DFT results

[WC] ScAgSn in P-6m2, (11-20) surface, 4.7 Å film (remark: doubtful: it includes the strain energy of another functional's geometry): surface formation energy = 1.14 J/m²
[PET-MAD-S 1.6 (machine-learned potential)] monoclinic AlIn2Sr2 in C2/m, monoclinic, neutral strontium self-interstitial, 30-atom cell, from the pure elements: formation energy E_f = 1.30 eV
[r2SCAN meta-GGA] rhombohedral LiSbF6 (lithium hexafluoroantimonate(V)) in R-3, rhombohedral, zinc on the lithium site, 1 in 4: ΔE_sub = 3.69 eV
[r2SCAN meta-GGA] monoclinic CuTa5 in C2/m, monoclinic, (110) slab, 9.6 Å film: mean distance to the closest neighbouring atom = 2.692 Å, film thickness t from the outermost nuclear positions = 8.104 Å, closest atom–atom distance = 2.631 Å